Calculated properties

| compound | space group | functional | total magnetic moment per atom [μ_B/atom] |
|---|---|---|---|
| LaPtSbO₆ | P312, #149 | r2SCAN | 0.00 |